1. vacant O site near the boundary between non-crystalline HfO2 and non-crystalline Al2O3, 5.1 Å from interface 2 in a-Al2O3, coordinated by 3 Al: r²SCAN (remark: one site in one model; a metastable level in HSE06; not converged with the cell's size; the same calculation in HSE06 missed its lab check) transition level above valence band of amorphous HfO2 (+1/0) 2.50 eV
2. O interstitial near the amorphous HfO2/amorphous SiO2 interface, defect bonded to 1 Hf and 1 Si at q = 0 and to 2 Hf and 1 Si at q = -2, located in amorphous SiO2 0.7 Å from interface 2: TASK (remark: one site in one model; a metastable level in HSE06; its depth differs with its charge; the same calculation in HSE06 missed its lab check) transition level above valence band of amorphous HfO2 (-1/-2) 0.81 eV